DFT results

At the rev-vdW-DF2 level, CdSnN2 (#160) shows a lowest zone-center optical phonon frequency (negative if imaginary) of 66.72 1/cm.
At the GGA-PBE level, YGa5 (P6/mmm) shows a density of 5.962 g/cc, a mean nearest-neighbour (NN) spacing of 2.851 Å, a lattice constant a of 5.575 Å, a c of 4.528 Å and an average first-shell bond length around the Ga site of 2.781 Å.
At the GW (G0W0 from PBE) level, portlandite CaH2O2 ((0001) biaxial strain, ε = +3%) shows a computed band gap Eg of 6.57 eV.
At the Stillinger-Weber (force field) level, wurtzite GaN (P63mc) (+1% uniaxial strain along [1-100]) shows an energy relative to the unstrained structure of 1.008 meV per atom and an axial stress under uniaxial loading (tensile positive) of 2.817 GPa.